Computed values

Q: What does B3LYP-D4/C-PCM with no outer waters give for [Cr(C₂H₄NO₂)(OH)(H₂O)₃]⁺ in aqueous solution (octahedral, quartet, ligand bound by 1 amine N and 1 carboxyl O; ligand, in any protonation state: glycinate)?
A: The Cr–O(carboxyl) distance is 1.986 Å, the Cr–N coordination bond length for the ligand's amine group is 2.061 Å, the Cr–O_OH distance is 1.881 Å, the min. Cr–water bond length is 2.037 Å and the maximum Cr–O(water) bond length is 2.066 Å.